First-principles data

When a neutral missing Li atom (site 2 of 2) in hexagonal lithium peroxide (32-atom cell, Li-rich) is calculated with PBEsol, the defect formation energy is 3.33 eV. We ran PET-OMat-S (machine-learned potential) on a neutral missing Mo atom (site 3 of 5) in trigonal TaWMo₅P₇ (P3m1) (42-atom cell, from the pure elements) and found that its defect formation energy is 2.46 eV. We ran r²SCAN on a neutral missing S atom (site 3 of 3) in monoclinic Zn₅S₃Se₂ (Cm) (30-atom cell, from the pure elements) (remark: doubtful: it includes the strain energy of another functional's geometry) and found that its defect formation energy is 4.04 eV. We ran MACE-MPA-0 (machine-learned potential) on a neutral missing Si atom (site 1 of 2) in orthorhombic Si₂SnGeO₈ (Cmm2) (24-atom cell, from the pure elements) and found that its defect formation energy is 12.61 eV. We ran PBEsol on a neutral missing S atom in monoclinic PdSeS (P2₁/c) (24-atom cell, from the pure elements) (remark: doubtful) and found that its defect formation energy is 2.20 eV. When a neutral missing Al atom in trigonal In₂GaAlN₄ (P3m1) (32-atom cell, from the pure elements) is calculated with LDA (remark: doubtful: it includes the strain energy of another functional's geometry), the defect formation energy is 8.61 eV. We ran PET-OMat-S (machine-learned potential) on a neutral Si vacancy (next to 6 Si, 2 Ti and 4 W) in WTiSi2 (Pmm2) (32-atom cell, from the pure elements) and found that its defect formation energy is 2.37 eV. When a neutral missing Zn atom in tetragonal HgZnTe₂ (P4̄m2) (32-atom cell, from the pure elements) is calculated with PBE+D3 (remark: doubtful: it includes the strain energy of another functional's geometry), the defect formation energy is 1.26 eV. We ran PET-OMat-S (machine-learned potential) on neutral antisite Gd on the Li sublattice in rhombohedral LiGdSe₂ (R3̄m) (28-atom cell, from the pure elements) and found that its defect formation energy is -1.04 eV. We ran MACE-MPA-0 (machine-learned potential) on a neutral Hf-on-Be antisite (site 6 of 10) in Be24HfMn (C2/m) (26-atom cell, from the pure elements) and found that its defect formation energy is 0.76 eV. When a neutral missing P atom (site 2 of 6) in rhombohedral Al₄P₃As (R3m) (48-atom cell, from the pure elements) is calculated with PBEsol, the defect formation energy is 4.01 eV. We ran PBE on a neutral O interstitial in Nb3CP2 (R32) (24-atom cell, from the pure elements) (remark: doubtful: it includes the strain energy of another functional's geometry) and found that its defect formation energy is -2.09 eV. We ran LDA on a neutral Si-on-Co antisite (next to 7 Si and 1 V) in VCoNiSi3 (R3m) (36-atom cell, from the pure elements) (remark: doubtful: it includes the strain energy of another functional's geometry) and found that its defect formation energy is 2.27 eV. We ran PBEsol on the neutral N interstitial in rhombohedral TiCrC₂ (R3̄m) (28-atom cell, from the pure elements) and found that its defect formation energy is 4.27 eV. We ran PBE on neutral antisite Ta on the Nb sublattice in hexagonal Zr₂TaNbN₄ (P6̄m2) (32-atom cell, from the pure elements) and found that its defect formation energy is 0.07 eV. When a neutral missing Nb atom in C11b niobium disilicide (27-atom cell, Si-rich) is calculated with PET-OMAD-S (machine-learned potential), the defect formation energy is 2.63 eV.